Computed values

crystal & case & theory & shortest K-Mo distance [Å] & deformation energy of the sheet [eV] \\
\hline
single K atom on freestanding monolayer 1H-MoTe$_{2}$ with an O_Te substitutional defect in the upper face & at the transition state for passing through & r²SCAN+rVV10 & 3.25 & 4.83 \\